DFT results

formula & space group & system & theory & result \\
\hline
CdTiVO4 & Cm & on the lattice of MnTiVO4 & WC & net magnetization 0.34 μB/atom \\
CrMn2Pd & Fm-3m & - & PET-OMat-S (machine-learned potential) & average volume per atom 14.3 Å³ per atom \\
HfWO4 & I41md & - & vdW-DF-cx & DOS within ~0.4 eV of E_F 0.391 states/eV per atom \\
BaAg2ZnSb & Imm2 & - & DFT-PBEsol & lowest optical-branch frequency at the BZ center (negative for an imaginary mode) 37.48 cm-1 \\